Calculated properties

At the rev-vdW-DF2 level, HCOOH* → HCOO* + H* on EtCp-precovered Rh(211) (1.7 EtCp/nm²) (slab area 1.78 × 10⁻¹⁴ cm² per cell) (remark: not checked against measurements) shows a ΔEr (each adsorbed species calculated separately) of -0.91 eV. According to optB88-vdW//rev-vdW-DF2, the Al(C₂H₅)₃I* → Al(C₂H₅)₃* + I* step on the (101) face of Al/Cu-terminated θ-CuAl₂ (remark: this method puts whole depositions too far uphill) has a ΔEr (each adsorbed species calculated separately) of -0.34 eV. According to optB88-vdW//rev-vdW-DF2, the elementary step Al(dmap)I2* → AlI₂* + dmap* on Ni₂Al₃(101̄1) (Al termination) (dmap: 1-dimethylamino-2-propoxide) (remark: this method puts whole depositions too far uphill) has a ΔEr (each adsorbed species calculated separately) of -0.35 eV. At the r²SCAN+rVV10//rev-vdW-DF2 level, the elementary step SiH₃Cl* → SiH₂Cl* + H* on NiSi(111) (Ni/Si termination) precovered with 1.9 ethylcyclopentadienyl (EtCp) per nm² (slab area 1.54 × 10⁻¹⁴ cm² per cell) (remark: not checked against measurements; an adsorbed state may be short-lived) shows a ΔEr (each adsorbed species calculated separately) of -1.15 eV.